barium hypomanganate (R-3m, no. 166) / HSE06 hybrid DFT / net magnetic moment μ 0.00 Bohr magnetons per atom
tetragonal AISe / r2SCAN+rVV10 / bulk elastic modulus 54 GPa [measured: bulk modulus = 42 GPa (chalcopyrite)]